Computed values

1. CH₃C(O)CC(CH₃)O* → CH₃CCC(CH₃)O* + O* on Mo(110): harmonic transition-state theory on RPBE//rev-vdW-DF2 lg(k_fwd/s⁻¹) at 200 °C 8.0, lg(k_fwd/s⁻¹) at 300 °C 8.9, lg(k_fwd/s⁻¹) at 400 °C 9.4, log10 of the reverse reaction rate per site in s⁻¹ at unit coverages and 300 °C -5.8
2. the reaction CH3CO* → CH3C* + O* on Ru(10-15): harmonic transition-state theory on optB88-vdW//rev-vdW-DF2 (remark: the same calculation in rev-vdW-DF2 missed its lab check on barriers) lg(k_fwd/s⁻¹) at 200 °C 6.8, lg(k_fwd/s⁻¹) at 300 °C 7.8, lg(k_fwd/s⁻¹) at 400 °C 8.6, log10 of the reverse reaction rate per site in s⁻¹ at unit coverages and 300 °C -0.6
3. elementary step RhH(CO)₄* + O* → RhH(CO)₃* + CO₂* on Rh(111): harmonic transition-state theory on optB88-vdW//rev-vdW-DF2 (remark: the same calculation in rev-vdW-DF2 missed its lab check on barriers; a bond is so stretched that an adsorbate may be little more than its pieces; the barrier may be far too high, as the path may not begin at the reactant's lowest pose; only an estimate, as no saddle converged) log10 of the forward rate coefficient in s⁻¹ per surface site at 200 °C, for unit coverages of the reactants -1.2, log10 of the forward rate coefficient in s⁻¹ per surface site at 300 °C, for unit coverages of the reactants 1.3, log10 of the forward rate coefficient in s⁻¹ per surface site at 400 °C, for unit coverages of the reactants 3.0